First-principles data

crystal	case	theory	remark	mean phonon-defect scattering rate from the force-constant change alone (2 THz) [ns⁻¹]	mean phonon-defect scattering rate from the force-constant change alone (3 THz) [ns⁻¹]	mean phonon-defect scattering rate from the force-constant change alone (4 THz) [ns⁻¹]	mean phonon-defect scattering rate from the force-constant change alone (6 THz) [ns⁻¹]	mean phonon-defect scattering rate from the force-constant change alone (8 THz) [ns⁻¹]	mean phonon-defect scattering rate from the force-constant change alone (12 THz) [ns⁻¹]
magnesium monoxide	Mg-site vanadium, 1 × 10^20 defects per cm^3, each with charge +1 and 2 unpaired electrons, no phonon scattering by free carriers	PBEsol (partly with r²SCAN force constants) + T-matrix and Boltzmann transport	the same calculation in r2SCAN missed its lab check on dopants that give free carriers; the defect's scattering is probably a little low; leaves out scattering by the defect's spin or reorientation; sensitive to a small gap between the defect's levels	0.054	0.23	0.60	4.0	28	92